Simulation summary

| Crystal | System | Theory | Remark | E_IS − E(site⁰) − E(H2, gas) [eV] | Relative energy of the transition state (zero: separated neutral site and H2 gas molecule) [eV] | E_FS − E(site⁰) − E(H2, gas) [eV] |
|---|---|---|---|---|---|---|
| O vacancy near the amorphous HfO2/amorphous SiO2 interface | 5.5 Å into the amorphous HfO2 from interface 1, total charge 0, reaction: the O vacancy + H2 → 2 H on its cations | HISS | one path at one site in one model; not checked against measurements | 0.47 | 0.61 | -1.82 |
| O vacancy near the amorphous HfO2/amorphous InGaZnO4 interface | 2.6 Å into the amorphous InGaZnO4 from interface 2, total charge 0, reaction: the O vacancy + H2 → 2 H on its cations | hybrid DFT (HSE06) | one path at one site in one model; not checked against measurements | 0.74 | 1.32 | 0.19 |